First-principles data

Task: estimate the r²SCAN result for the F-C pair (F$_{O}$–C$_{O}$) in hafnium dioxide (HfO$_{2}$) (space group Pca2$_{1}$, orthorhombic) (global-minimum configuration found for each charge state) (remark: not checked against measurements).
Answer: transition level above valence band (-1/-3) 4.91 eV, pressure coefficient of the transition level's height above the valence band (-1/-3) 17 meV/GPa and pressure coefficient of the transition level's depth below the conduction band (-1/-3) -6 meV/GPa

Q: What does HSE06 give for O substituting for P in B3 aluminum monophosphide (remark: this method missed its lab check)?
A: The transition level above valence band (+1/0) is 1.76 eV, the transition level below conduction band (+1/0) is 0.52 eV, the transition level above valence band (0/-1) is 2.00 eV and the transition level below conduction band (0/-1) is 0.28 eV.

Task: estimate the r²SCAN+rVV10 on r²SCAN geometries result for an extra indium atom in organosilicate glass (SiCOH) with one methyl group per three Si (average of the lowest-energy sites of the cells) (remark: not checked against measurements; the glass is a bond-switching model; inside a band).
Answer: transition level above valence band (+2/+1) -0.27 eV

Task: estimate the DD-RSH-CAM result for interstitial Ru in hexagonal La2O3 (space group P-3m1) (remark: a lower state may be missing; less sure for a partly filled d or f shell; r2SCAN misplaces the host's 4f levels; the host's gap may be too wide; this method missed its lab check).
Answer: transition level above valence band (+1/0) 4.64 eV and transition level below conduction band (+1/0) 1.64 eV

Q: What does r²SCAN+rVV10 with HSE06 band edges + a hydrogenic model with r²SCAN's band mass give for Cd substituting for In in indium monoarsenide (InAs) (remark: spin-orbit coupling matters here, and is left out; this method missed its lab check)?
A: The transition level above valence band (0/-1) is 0.02 eV and the transition level below conduction band (0/-1) is 0.40 eV.
Measurements on InAs (F-43m) find a defect level above the valence band of 0.02 eV (for Cd, acceptor).

Task: estimate the DD-r²SCAN result for a vacancy of Mg next to a vacancy of O in MgO (space group Fm-3m) (in its lowest form at each charge) (remark: not checked against measurements).
Answer: transition level above valence band (-1/-2) 6.32 eV, pressure coefficient of the transition level's height above the valence band (-1/-2) 18 meV/GPa and pressure coefficient of the transition level's depth below the conduction band (-1/-2) 46 meV/GPa

Task: estimate the r²SCAN result for interstitial O in wurtzite GaN (space group P63mc) (in its lowest form at each charge) (remark: the same atoms are lower as another defect; not checked against measurements).
Answer: transition level above valence band (+1/0) 0.61 eV, pressure coefficient of the transition level's height above the valence band (+1/0) -12 meV/GPa and pressure coefficient of the transition level's depth below the conduction band (+1/0) 48 meV/GPa

Task: estimate the DD-RSH-CAM result for interstitial Pd in bixbyite indium sesquioxide (remark: a lower state may be missing; less sure for a partly filled d or f shell; a charge may not be stable; the host's gap may be too wide; this method missed its lab check).
Answer: transition level above valence band (+4/+3) 1.19 eV, transition level below conduction band (+4/+3) 2.48 eV, transition level above valence band (+3/+2) 1.33 eV and transition level below conduction band (+3/+2) 2.34 eV

Q: What does DD-r²SCAN give for P on Si's site next to interstitial H in 4H-SiC (space group P63mc) (in its lowest form at each charge) (remark: the pair may not be bound; its two charges lie on unlike sites or axes; not checked against measurements)?
A: The transition level above valence band (+2/0) is 1.46 eV, the pressure coefficient of the transition level's height above the valence band (+2/0) is 1 meV/GPa and the pressure coefficient of the transition level's depth below the conduction band (+2/0) is 2 meV/GPa.

Q: What does HSE06 give for Cl substituting for O in B-tantalum(V) oxide (space group C2/c, monoclinic) (4e Wyckoff site, 2 Ta neighbours, mean distance 1.91 Å) (remark: the host's gap is unsure; this method missed its lab check)?
A: The transition level above valence band (+1/0) is 4.54 eV and the transition level below conduction band (+1/0) is 0.22 eV.

Task: estimate the dielectric-dependent range-separated hybrid r²SCAN result for a single CH-for-Te substitution in freestanding 1L GaTe (remark: such values missed their lab check).
Answer: transition level above valence band (0/-1) 0.85 eV, transition level below conduction band (0/-1) 1.99 eV and transition level relative to the vacuum level (0/-1) -5.24 eV

Task: estimate the dielectric-dependent range-separated hybrid r²SCAN result for In on Sn's site in free-standing monolayer SnS (puckered) (remark: one charge is never the lowest in HSE06 (negative U); such values missed their lab check).
Answer: transition level above valence band (+1/0) 1.40 eV, transition level below conduction band (+1/0) 1.69 eV, transition level relative to the vacuum level (+1/0) -4.27 eV, transition level above valence band (0/-1) 1.48 eV, transition level below conduction band (0/-1) 1.60 eV and transition level relative to the vacuum level (0/-1) -4.19 eV

Task: estimate the DD-PBE0 on r²SCAN geometries result for an extra Al atom in amorphous SiOₓ with x = 1.5 (mean over cells' lowest sites) (remark: not checked against measurements; the glass is a bond-switching model).
Answer: transition level above valence band (+3/+1) 1.01 eV and transition level above valence band (+1/0) 2.78 eV

Q: What does r²SCAN+rVV10 + SOC give for free-standing 2H-MoSe$_{2}$ monolayer with Ga at the Se site (remark: such values missed their lab check)?
A: The transition level above valence band (+1/0) is 0.04 eV, the transition level below conduction band (+1/0) is 1.42 eV, the transition level relative to the vacuum level (+1/0) is -5.44 eV, the transition level above valence band (0/-1) is 0.81 eV, the transition level below conduction band (0/-1) is 0.66 eV and the transition level relative to the vacuum level (0/-1) is -4.67 eV.

Task: estimate the HSE06 result for O substituting for P in gallium monophosphide (GaP) (global-minimum configuration found for each charge state) (remark: not checked against measurements).
Answer: transition level above valence band (+1/0) 1.39 eV, pressure coefficient of the transition level's height above the valence band (+1/0) -17 meV/GPa and pressure coefficient of the transition level's depth below the conduction band (+1/0) -2 meV/GPa
Measurements on GaP (F-43m) find a defect level above the valence band of 1.4515 eV (for O, donor level, counted from valence band top, photoneutralization threshold).

Q: What does rev-vdW-DF2 give for an adatom of O on free-standing monolayer MoS2 (2H) under 2% biaxial compression (remark: such values missed their lab check)?
A: The transition level above valence band (0/-1) is 2.08 eV, the transition level below conduction band (0/-1) is -0.27 eV and the transition level relative to the vacuum level (0/-1) is -3.98 eV.

Task: estimate the r²SCAN result for a-Ga-Zn-O (Ga:Zn = 1:1) containing an O_i defect (local structure when q = 0: peroxide unit, one O bound to Ga/Zn at 1.88/1.99 Å, the other to Zn/Zn at 1.98/1.98 Å) (remark: a learned potential made the glass; not checked against measurements, and a related check on crystals missed; one site in one model).
Answer: transition level above valence band (0/-2) 0.55 eV

Task: estimate the HSE06 result for oxygen interstitial in low-density a-InGaZnO$_{4}$ with a density of 4.75 g cm⁻³ (site of a peroxide dumbbell at defect charge 0, one O lying 2.01 Å from Zn and 2.25 Å from In, its partner 1.90 Å from Ga and 2.27 Å from In) (remark: a learned potential made the glass; not checked against measurements, and a related check on crystals missed; one site in one model).
Answer: transition level above valence band (0/-2) 1.60 eV

Q: What does HSE06 give for Ru substituting for Y in bixbyite yttrium(III) oxide (lattice site of multiplicity 8 and Wyckoff letter a, bonded to 6 O, bond lengths averaging 2.28 Å) (remark: less sure for a partly filled d or f shell; the carriers may be the host's own; a charge may not be stable; the host's gap may be too narrow)?
A: The transition level above valence band (-1/-3) is 5.16 eV and the transition level below conduction band (-1/-3) is 0.50 eV.

Q: What does r²SCAN give for B on Al's site next to a vacancy of N in wurtzite AlN (space group P63mc) (in its lowest form at each charge) (remark: not checked against measurements)?
A: The transition level above valence band (0/-1) is 4.20 eV, the pressure coefficient of the transition level's height above the valence band (0/-1) is 34 meV/GPa and the pressure coefficient of the transition level's depth below the conduction band (0/-1) is 8 meV/GPa.

Q: What does DD-RSH-CAM give for a substitutional Ag impurity in elemental silicon (Si) (remark: less sure for a partly filled d or f shell)?
A: The transition level above valence band (+1/0) is 0.39 eV, the transition level below conduction band (+1/0) is 0.70 eV, the transition level above valence band (0/-1) is 0.78 eV and the transition level below conduction band (0/-1) is 0.30 eV.
When Si (Fd-3m) is measured, the defect level above the valence band is 0.32 eV (for Ag, donor), the defect level below the conduction band is 0.8208 eV (for Ag, donor, optical ionisation threshold, approximate, photothermal ionisation spectroscopy), the defect level above the valence band is 0.34 eV (for Ag, 300 K, acceptor) and the defect level below the conduction band is 0.54 eV (single crystal, for Ag, acceptor).

Task: estimate the DD-RSH-CAM result for interstitial Mg in 2H-tungsten(IV) selenide (remark: a lower state may be missing; a less sure level; may be too deep; this method missed its lab check).
Answer: transition level above valence band (+1/0) 1.26 eV and transition level below conduction band (+1/0) 0.25 eV

Task: estimate the r²SCAN+rVV10 with HSE06 band edges result for Rh substituting for B in hexagonal boron nitride (remark: less sure for a partly filled d or f shell; the host's gap may be too narrow).
Answer: transition level above valence band (+1/0) 1.39 eV, transition level below conduction band (+1/0) 4.12 eV, transition level above valence band (0/-1) 3.77 eV, transition level below conduction band (0/-1) 1.74 eV, transition level above valence band (-1/-2) 4.74 eV and transition level below conduction band (-1/-2) 0.77 eV

Task: estimate the r²SCAN with HSE06 band edges result for interstitial O in α-AlF3 (space group R-3c) (remark: a lower state may be missing; the host's gap may be too narrow).
Answer: transition level above valence band (+1/0) 1.97 eV, transition level below conduction band (+1/0) 8.55 eV, transition level above valence band (0/-1) 6.03 eV and transition level below conduction band (0/-1) 4.49 eV